Simulation summary

ωB97M-V//r2SCAN+rVV10 gives MoO2Cl2 adsorbed on a full inhibitor layer of benzotriazole (bound by benzotriazole + OH* → C6H4N3* + H2O; 2.1 per nm²), less one molecule per cell, on a-SiO₂ (4.1 OH/nm²) (1.45 nm² surface unit cell) (remark: not checked against measurements; a better pose may have been missed; one patch of a glass that a learned potential made; the reference layer relaxed to a lower form; the slab has a lower form) a molecular E_ads, negative for exothermic adsorption of -0.93 eV.